DFT results

formation of CH3N(CH2)NH2* and H* from (CH3)2NNH2* on the Mo(110) slab with EtCp preadsorbed at a surface density of 2.3 nm⁻², supercell area of 1.75 nm²
functional: rev-vdW-DF2
stretched C-H bond length in the TS geometry (bond breaking): 1.43 Å
abs(ν_imag) at the TS, rigid slab: 1025 cm-1
net Bader charge of the adsorbate at the transition state: -0.30 e
ZPE(TS) − ZPE(reactant state): -0.14 eV

cyclo[CCCH2CHCHCHCHCH]* + O* → cyclo[CCCH2CHCCHCHCH]* + OH* on Rh(100)
functional: rev-vdW-DF2
stretched C-H bond length in the TS geometry (bond breaking): 1.45 Å
H-O separation at the saddle point for the nascent bond: 1.25 Å
abs(ν_imag) at the TS, rigid slab: 1628 cm-1
net Bader charge of the adsorbate at the transition state: -1.12 e
ZPE(TS) − ZPE(reactant state): -0.15 eV

H loss from CH2OH* to give CHOH* and H* on the Si-terminated (210) facet of HfSi (axis convention b < c < a)
functional: rev-vdW-DF2
stretched C-H bond length in the TS geometry (bond breaking): 1.69 Å
abs(ν_imag) at the TS, rigid slab: 1017 cm-1
net Bader charge of the adsorbate at the transition state: -1.13 e
ZPE(TS) − ZPE(reactant state): -0.19 eV

the reaction CHC* → C2* + H* on Al-terminated D023-ZrAl3(110)
functional: rev-vdW-DF2
stretched C-H bond length in the TS geometry (bond breaking): 1.86 Å
abs(ν_imag) at the TS, rigid slab: 725 cm-1
net Bader charge of the adsorbate at the transition state: -2.78 e
ZPE(TS) − ZPE(reactant state): -0.14 eV

reaction Ni(Me-amd)2* → Ni(CH3NC(CH3)NCH2)(Me-amd)* + H* on Ni/Si-terminated NiSi(111) precovered with 5.2 Cl per nm², 1.54 nm² cell, Me-amd: N,N'-dimethylacetamidinate
functional: rev-vdW-DF2
remark: the layer rearranges into a higher form than its reference, and a lower one may exist; the search may have missed a lower arrangement of the layer
stretched C-H bond length in the TS geometry (bond breaking): 1.64 Å
abs(ν_imag) at the TS, rigid slab: 767 cm-1
net Bader charge of the adsorbate at the transition state: -1.53 e
ZPE(TS) − ZPE(reactant state): -0.15 eV

reaction Ir(MeCp)(chd)* → Ir(cyclo[C(CH2)CHCHCHCH])(chd)* + H* on Ir(211) precovered with 7.7 CO per nm², 1.82 nm² cell, chd: 1,3-cyclohexadiene
functional: rev-vdW-DF2
stretched C-H bond length in the TS geometry (bond breaking): 1.42 Å
abs(ν_imag) at the TS, rigid slab: 727 cm-1
net Bader charge of the adsorbate at the transition state: 0.08 e
ZPE(TS) − ZPE(reactant state): -0.12 eV

reaction Ni(dmap)2* → Ni(CH3N(CH3)CH2C(CH3)O)(dmap)* + H* on Al/Ni-terminated NiAl(110) precovered with 2.4 CH3 per nm², 1.64 nm² cell, dmap: 1-dimethylamino-2-propoxide
functional: rev-vdW-DF2
stretched C-H bond length in the TS geometry (bond breaking): 1.69 Å
abs(ν_imag) at the TS, rigid slab: 832 cm-1
net Bader charge of the adsorbate at the transition state: -1.07 e
ZPE(TS) − ZPE(reactant state): -0.19 eV

CH3CHCH2(ads) → CH3CHCH(ads) + H(ads) on CoSi2(111) (Si termination, Si precoverage 16.1 nm⁻²), supercell area of 1.12 nm²
functional: rev-vdW-DF2
remark: the barrier may be too high, as the path starts above the reactants' lowest state
stretched C-H bond length in the TS geometry (bond breaking): 1.41 Å
abs(ν_imag) at the TS, rigid slab: 994 cm-1
net Bader charge of the adsorbate at the transition state: -0.50 e
ZPE(TS) − ZPE(reactant state): -0.21 eV

Ru(acac)3* → Ru(CH3C(O)CHC(CH2)O)(acac)2* + H* on Zn-modified Ru(0001) (Zn coverage 15.7 nm⁻²), 1.59 nm² cell, acac: acetylacetonate
functional: rev-vdW-DF2
stretched C-H bond length in the TS geometry (bond breaking): 1.67 Å
abs(ν_imag) at the TS, rigid slab: 1127 cm-1
net Bader charge of the adsorbate at the transition state: -0.78 e
ZPE(TS) − ZPE(reactant state): -0.24 eV

reaction Rh(CH2CHCH2)(CO)2* → Rh(CH2CHCH)(CO)2* + H* on Si-terminated MnP-type RhSi(011) (axes b < a < c) precovered with 12.6 H per nm², supercell area of 1.58 nm²
functional: rev-vdW-DF2
remark: the layer rearranges into a higher form than its reference, and a lower one may exist
stretched C-H bond length in the TS geometry (bond breaking): 1.80 Å
abs(ν_imag) at the TS, rigid slab: 577 cm-1
net Bader charge of the adsorbate at the transition state: -1.12 e
ZPE(TS) − ZPE(reactant state): -0.23 eV

dissociation of adsorbed CH3CH2I into adsorbed CH3CHI and H on Pt(111)
functional: rev-vdW-DF2
stretched C-H bond length in the TS geometry (bond breaking): 1.45 Å
abs(ν_imag) at the TS, rigid slab: 924 cm-1
net Bader charge of the adsorbate at the transition state: 0.36 e
ZPE(TS) − ZPE(reactant state): -0.15 eV

the reaction CH3CH2CH2C* → CH3CH2CHC* + H* on Mo/Si-terminated tetragonal MoSi2(110)
functional: rev-vdW-DF2
stretched C-H bond length in the TS geometry (bond breaking): 1.76 Å
abs(ν_imag) at the TS, rigid slab: 645 cm-1
net Bader charge of the adsorbate at the transition state: -1.68 e
ZPE(TS) − ZPE(reactant state): -0.15 eV

the reaction CH3O* → HCHO* + H* on Si/Ti-terminated Ti5Si3(0001)
functional: rev-vdW-DF2
remark: the program warned about an electronic state
stretched C-H bond length in the TS geometry (bond breaking): 1.62 Å
abs(ν_imag) at the TS, rigid slab: 837 cm-1
net Bader charge of the adsorbate at the transition state: -1.16 e
ZPE(TS) − ZPE(reactant state): -0.16 eV